Computed values

[r2SCAN+SOC] CsRb3Br8 in Cm (remark: doubtful): harmonic average of the effective mass of holes over crystal directions = 0.856 m_e
[r2SCAN] Mg2SeTe in P4/mmm, #123: harmonic average of the effective mass of holes over crystal directions = 0.383 m_e
[PBEsol] SnSiS2Se2 in C2: harmonic average of the effective mass of holes over crystal directions = 0.626 m_e, arithmetic mean of the Voigt and Reuss shear moduli = 11.20 GPa, Young's modulus (Voigt–Reuss–Hill average) = 27.81 GPa, ν_VRH = 0.241, vL (polycrystal) = 2.914 km s⁻¹
[r2SCAN+rVV10] Co4Sb3AsS4 in P1, #1 (remark: doubtful): harmonic average of the effective mass of holes over crystal directions = 0.532 m_e
[LDA] GeSi13 in R3m, #160: harmonic average of the effective mass of holes over crystal directions = 0.215 m_e
[LDA] BeOsSi in I4mm: harmonic average of the effective mass of holes over crystal directions = 0.310 m_e
[AK13] InGaAl3N5 in R3m: harmonic average of the effective mass of holes over crystal directions = 0.845 m_e
[PBEsol] Sc2InAl2N5 in C2/m, #12: harmonic average of the effective mass of holes over crystal directions = 0.599 m_e, arithmetic mean of the Voigt and Reuss shear moduli = 140.2 GPa, Young's modulus (Voigt–Reuss–Hill average) = 343.9 GPa, ν_VRH = 0.226, vL (polycrystal) = 8.671 km s⁻¹